Computed values

Σ43 (335)[1-10] symmetric tilt grain boundary in CsCl-type RuAl / r2SCAN meta-GGA (remark: may depend on the cell's size) / radius of the largest interstitial hole, to the nearest nucleus: 2.16 Å
the Σ79 (11 1 6)[11-2] symmetric tilt grain boundary in bcc Ta / r2SCAN meta-GGA (remark: not checked against measurements) / work of separation to the crystal's plain, relaxed faces: 3.97 J/m² / work of cleaving the perfect crystal on the boundary's planes: 5.56 J/m²
bond scission of adsorbed CH2NH that gives CH2N* and H* on ruthenium (10-11) / rev-vdW-DF2 (remark: not checked against measurements) / reaction energy (each species adsorbed separately): -0.27 eV
HCl on (2×1) Si0.5Ge0.5(100) with the dimer dangling bonds saturated by hydrogen, one H per dimer atom, molecular adsorption, coverage 0.82 nm⁻² / rev-vdW-DF2//r²SCAN+rVV10 (remark: not checked against measurements; one random arrangement of the alloy) / adsorption energy (negative if bound): -0.19 eV
gas-phase reaction Te(SMe)2 → Te(SMe) + SMe / ωB97M-V//PBE0-D3(BJ) (remark: not checked against measurements) / bond dissociation enthalpy at 298 K: 204.1 kJ/mol / Gibbs energy of reaction at 298 K and 1 bar: 154 kJ/mol / Gibbs energy of reaction at 500 K and 1 bar: 119 kJ/mol / Gibbs energy of reaction at 700 K and 1 bar: 84 kJ/mol
Ni3Si (Pm-3m) / optB88-vdW//rev-vdW-DF2 (remark: not checked against measurements) / harmonic free energy of formation at 200 °C: -0.392 eV/atom / harmonic free energy of formation at 300 °C: -0.394 eV/atom / harmonic free energy of formation at 400 °C: -0.395 eV/atom
Ce-doped polar orthorhombic ZrO2 (Pca2₁) with Ce on 12.5% of cation sites, (111) film, equibiaxial strain 0%, one SQS realization, cell contents Zr28Ce4O64 / r2SCAN meta-GGA (remark: not checked against measurements) / mean static permittivity (at fixed strain): 28.9 / static permittivity normal to the film (at fixed strain): 28.8 / mean optical permittivity: 5.29 / static permittivity along the long axis a (at fixed strain): 23.9 / static permittivity along b (at fixed strain): 30.3 / static permittivity along the polar axis c (at fixed strain): 32.5
amorphous Al2O3 surface with an OH density of 7.2 nm⁻², full inhibitor layer of imidazole (bound by imidazole → imidazole*), 1.11 nm² periodic slab, molecular surface concentration 1.8 nm⁻² / r²SCAN+rVV10 (remark: one more molecule would fit; one patch of a glass that a learned potential made; the slab has a lower form) / diameter of the widest opening once the most weakly held molecule is removed: 8.7 Å / fraction of the surface covered by the molecules' van der Waals spheres: 0.36 / diameter of the widest opening: 6.8 Å / mean height of the molecules' top atoms above the surface: 3.2 Å